Compound & System & Functional & Remark & Photon energy at which the O K-edge absorption cross section first reaches 0.25 Mb [eV] & E$_{centroid}$ (O K-edge XAS, 528–548 eV) [eV] & Location of the 1st of 2 maxima in the O K-edge absorption cross-section [eV] & O K-edge NEXAFS peak energy (2nd peak out of 2) [eV] \\
\hline
amorphous InGaZnO4 of low density (5.24 g/cm³) & O atom (neighbours Zn at 2.04 Å (which has 4 O), In at 2.08 Å (5 O), In at 2.14 Å (5 O), In at 2.16 Å (6 O)), defect-free, quenched sample 4, 1 eV broadening, energy scale calibrated to ZnO's measured peak & r2SCAN with a full core hole & such values missed their lab check; a learned potential made the glass & 531.76 & 538.54 & 533.7 & 539.4 \\